Simulation summary

CCSD(T) with measured sublimation enthalpies and rev-vdW-DF2's formation energy of the solid run on reaction 3 RhCp(CO)2(g) + 4 SiH3CH3(g) → Rh3Si4(s) + 19/5 CpH(g) + 6 CO(g) + 81/10 H2(g) finished: reaction enthalpy at 298 K = -0.32 eV
r2SCAN+rVV10 run on clean GaN(10-10) surface, etch step NF3(g) → 3 F (each on 1 Ga) + N (on 1 N), which frees N2 (NF3 breaking its N-F bond), computational cell spanning 0.99 nm² in the surface plane finished: change in the cell's outward dipole (with the products adsorbed, from the surface before the step) = -0.93 e Å
ωB97M-V/C-PCM//B3LYP-D4 run on the aqueous cleavage of the Ge-O bond of Ge(OH)2F-OGe(OH)3 (a cluster model of GeO2) by H3PO4, 3 further explicit waters, etchant at 1 mol/L, associative path (remark: this method missed its lab check) finished: Gibbs energy of the product complex relative to the separated reactants (25 °C) = 38.5 kJ/mol
rev-vdW-DF2 run on AlF3 adsorbed on the Rh (211) facet (remark: this method missed its lab check) finished: adsorption energy (negative if bound) = -1.71 eV, formation energy (against Al(s), HF(g) and H2(g)) = -5.43 eV